{"compound": "Pt2SnO6", "space_group": "P21/c", "method": "HSE06", "theoretical energy band gap [eV]": 2.1}
{"compound": "VWO4", "space_group": "Cmmm", "method": "r2SCAN+U", "theoretical energy band gap [eV]": 0.3}
{"compound": "Mg5Al16O3", "space_group": "I4/mmm", "method": "PBEsol", "theoretical energy band gap [eV]": 0.0}
{"compound": "Al2GeO5", "space_group": "I4_1/amd", "method": "HSE06", "theoretical energy band gap [eV]": 5.9}